{"formula": "gas-phase reaction Ge(dmamp)2 + H2O → Ge(OH)(dmamp) + Hdmamp", "case": "dmamp: 1-dimethylamino-2-methyl-2-propoxo", "xc": "ωB97M(2)//PBE0-D3(BJ)", "remark": "not checked against measurements", "reaction enthalpy at 298 K [kJ mol⁻¹]": 19.3}
{"formula": "gas-phase reaction AsH2(OtBu) → AsH2(OH) + Me2C=CH2", "xc": "PBE0-D3(BJ)", "remark": "not checked against measurements", "reaction enthalpy at 298 K [kJ mol⁻¹]": 67.5, "reaction entropy at 298 K and 1 bar [J/(mol K)]": 171}
{"formula": "the gas-phase reaction CH3C(CH2)OH → CH3C(CH2)O + H", "xc": "r2SCAN-D4//PBE0-D3(BJ)", "reaction enthalpy at 298 K [kJ mol⁻¹]": 331.2}
{"formula": "gas-phase reaction Ti(MeCp)(OiPr)3 → Ti(MeCp)H(OiPr)2 + Me2CO", "xc": "r2SCAN-D4//PBE0-D3(BJ)", "remark": "not checked against measurements", "reaction enthalpy at 298 K [kJ mol⁻¹]": 190.0}
{"formula": "vapor-phase conversion of Al(CH3)3 to Al(CH3CH(CH3)O)(CH3)2 by protonolysis with CH3CH(CH3)OH (byproduct CH4)", "xc": "r2SCAN-D4//ωB97X-D3(BJ)", "enthalpy of reaction at 298 K [kJ mol⁻¹]": -150.7}
{"formula": "the gas-phase reaction Al(CH2CHCH2)(N(CH3)2)2 → Al(CH2CHCH)(N(CH3)2) + HN(CH3)2", "xc": "r2SCAN+rVV10//PBE0-D3(BJ)", "remark": "not checked against measurements", "reaction enthalpy at 298 K [kJ mol⁻¹]": 169.5}
{"formula": "homogeneous gas reaction ScBr3 + SiH2 → Sc(SiH2Br)Br2 (bond insertion)", "xc": "r2SCAN-D4//ωB97X-D3(BJ)", "remark": "the same calculation in ωB97M-V missed its lab check on transition metals' reaction enthalpies; the bond is only partly broken in the product", "enthalpy of reaction at 298 K [kJ mol⁻¹]": -187.4}
{"formula": "the gas-phase abstraction Co(tmeda)Cl2 + CH3 → Co(tmeda)Cl + CH3Cl", "case": "tmeda: tetramethylethylenediamine", "xc": "PBE0-D3(BJ)//ωB97X-D3(BJ)", "remark": "the same calculation in ωB97M-V missed its lab check on transition metals' reaction enthalpies", "enthalpy of reaction at 298 K [kJ mol⁻¹]": 65.7}
{"formula": "gas-phase reaction LaH3 + H2O → LaH2(OH) + H2", "xc": "ωB97M(2)//PBE0-D3(BJ)", "remark": "not checked against measurements", "reaction enthalpy at 298 K [kJ mol⁻¹]": -188.9}
{"formula": "gas-phase reaction Ru(C2H5)Cp(CO)2 + Si(O)(OSiH3)3 → Ru(CH3CH)Cp(CO)2 + Si(OH)(OSiH3)3", "case": "second reactant: a molecular model of a non-bridging oxygen, which is an Si-O radical; surface modeled: silica", "xc": "ωB97M-V//ωB97X-D3(BJ)", "remark": "not checked against measurements", "enthalpy of reaction at 298 K [kJ mol⁻¹]": -103.6, "ΔG_rxn (100 °C, 1 bar) [kJ mol⁻¹]": -105.4, "ΔG_rxn (200 °C, 1 bar) [kJ mol⁻¹]": -106.3, "ΔG_rxn (300 °C, 1 bar) [kJ mol⁻¹]": -107.3, "ΔG_rxn (400 °C, 1 bar) [kJ mol⁻¹]": -108.6}
{"formula": "bimolecular gas-phase abstraction step Cl + Ga(CH3)3 → Ga(CH2)(CH3)2 + HCl", "xc": "PBE0-D3(BJ)//ωB97X-D3(BJ)", "enthalpy of reaction at 298 K [kJ mol⁻¹]": -19.5}
{"formula": "bimolecular gas-phase abstraction step H + WO2Cl2 → WO2Cl + HCl", "xc": "CCSD(T)//ωB97X-D3(BJ)", "remark": "the same calculation in ωB97M-V missed its lab check on transition metals' reaction enthalpies; strong spin-orbit coupling is left out", "enthalpy of reaction at 298 K [kJ mol⁻¹]": 12.3}
{"formula": "the gas-phase silylation AlH(CH3)2 + Si2Cl6 → AlH(SiCl3)(CH3) + SiCl3CH3", "xc": "r2SCAN-D4//ωB97X-D3(BJ)", "remark": "not checked against measurements", "enthalpy of reaction at 298 K [kJ mol⁻¹]": -29.0}
{"formula": "gas-phase reaction Al(acac)Cl2 → Al(acac)Cl + Cl", "case": "acac: acetylacetonate", "xc": "r2SCAN-D4//PBE0-D3(BJ)", "remark": "not checked against measurements", "reaction enthalpy at 298 K [kJ mol⁻¹]": 516.4}
{"formula": "gas-phase ligand exchange Ir(acac)(CO)2 + AlH3 → IrH(CO)2 + AlH2(acac)", "case": "acac: acetylacetonate", "xc": "PW6B95-D3(BJ)//ωB97X-D3(BJ)", "remark": "not checked against measurements", "enthalpy of reaction at 298 K [kJ mol⁻¹]": -78.9}
{"formula": "the gas-phase ligand exchange TiF4 + AlH3 → TiHF3 + AlH2F", "xc": "CCSD(T)//ωB97X-D3(BJ)", "remark": "not checked against measurements", "enthalpy of reaction at 298 K [kJ mol⁻¹]": 3.2}